Simulation summary

Calculations on (001) cleavage with Ir replacing Mo atoms at the fracture plane in MoSi2 (space group I4/mmm) (C11b, Ir areal density 2.44 atoms/nm², i.e. 1 per 4 primitive cells of the cleavage plane, no net charge, cleavage between layers separated by 1.33 Å, symmetric Si termination) with PBEsol on rescaled r2SCAN geometries (remark: not checked against measurements) yield a change in unrelaxed cleavage energy per Ir atom with respect to the pristine crystal of -1.28 eV, a maximum traction under rigid separation (estimated at the r2SCAN peak-traction opening) of 33.6 GPa and a peak traction change Δσ_max/σ_max,0 relative to the pure crystal (estimated at the r²SCAN peak opening) of -6.1 %.